scalar-relativistic PBE0 run on neutral Mn atom interacting with a neutral Ta atom in vacuum, energies in the center-of-mass system, collision at zero impact parameter, lowest state found (remark: not checked against measurements) finished: turning-point distance for a collision energy of 300 eV = 0.834 Å, turning-point distance for a collision energy of 1000 eV = 0.631 Å, turning-point distance for a collision energy of 3000 eV = 0.4563 Å
scalar-relativistic PBE0 run on neutral Ru atom interacting with a neutral Lu atom in vacuum, energies in the center-of-mass system, collision at zero impact parameter, lowest state found (remark: not checked against measurements) finished: turning-point distance for a collision energy of 1000 eV = 0.705 Å, turning-point distance for a collision energy of 3000 eV = 0.522 Å
scalar-relativistic MP2 run on neutral Si atom interacting with a neutral Mn atom in vacuum, energies in the center-of-mass system, collision at zero impact parameter, lowest state found (remark: not checked against measurements; less sure, as one determinant describes the pair poorly) finished: turning-point distance for a collision energy of 10 eV = 1.387 Å, turning-point distance for a collision energy of 30 eV = 1.145 Å
scalar-relativistic ωB97M-V run on neutral Sr atom interacting with a neutral Pd atom in vacuum, energies in the center-of-mass system, collision at zero impact parameter, lowest state found (remark: not checked against measurements) finished: turning-point distance for a collision energy of 1 eV = 1.929 Å, turning-point distance for a collision energy of 3 eV = 1.813 Å, turning-point distance for a collision energy of 10 eV = 1.616 Å, turning-point distance for a collision energy of 30 eV = 1.396 Å, turning-point distance for a collision energy of 100 eV = 1.137 Å, turning-point distance for a collision energy of 300 eV = 0.911 Å
scalar-relativistic PBE0 run on neutral Mg atom interacting with a neutral Ge atom in vacuum, energies in the center-of-mass system, collision at zero impact parameter, lowest state found (remark: not checked against measurements) finished: turning-point distance for a collision energy of 1 eV = 1.944 Å, turning-point distance for a collision energy of 3 eV = 1.786 Å, turning-point distance for a collision energy of 10 eV = 1.509 Å, turning-point distance for a collision energy of 30 eV = 1.192 Å, turning-point distance for a collision energy of 100 eV = 0.897 Å, turning-point distance for a collision energy of 300 eV = 0.680 Å
scalar-relativistic CCSD(T) run on neutral Cu atom interacting with a neutral Os atom in vacuum, energies in the center-of-mass system, collision at zero impact parameter, lowest state found (remark: not checked against measurements; lacks spin-orbit coupling, which matters here; less sure, as one determinant describes the pair poorly) finished: turning-point distance for a collision energy of 3 eV = 1.765 Å, turning-point distance for a collision energy of 10 eV = 1.570 Å
scalar-relativistic PBE0 run on neutral Ge atom interacting with a neutral Cs atom in vacuum, energies in the center-of-mass system, collision at zero impact parameter, lowest state found (remark: not checked against measurements) finished: turning-point distance for a collision energy of 1000 eV = 0.666 Å, turning-point distance for a collision energy of 3000 eV = 0.4704 Å
scalar-relativistic PBE0 run on neutral B atom interacting with a neutral Ne atom in vacuum, energies in the center-of-mass system, collision at zero impact parameter, lowest state found (remark: not checked against measurements) finished: turning-point distance for a collision energy of 1000 eV = 0.2221 Å, turning-point distance for a collision energy of 3000 eV = 0.1202 Å